r²SCAN on HSE06 geometries gives Zr on the Al site adjacent to Zr on the Al site in α-alumina (R-3c) (charge +1, spin 1/2, about D3 symmetry, nucleus: Zr with 6 O at 2.02 to 2.16 Å, part of the defect and with the most spin, mean of 2 alike) (remark: not checked against measurements) a quadrupole interaction constant eQV_zz/h for zirconium-91 of -20.3 MHz. HSE06 hybrid DFT gives Ni on the Zr site in m-zirconia (charge +1, spin 1/2, about C1 symmetry, nucleus: Zr with 7 O at 2.03 to 2.47 Å, 2.47 Å from the atom with the most spin) (remark: not checked against measurements; a lower, rearranged state exists) a quadrupole interaction constant eQV_zz/h for zirconium-91 of -53.0 MHz and a nuclear quadrupole coupling asymmetry η of 0.60.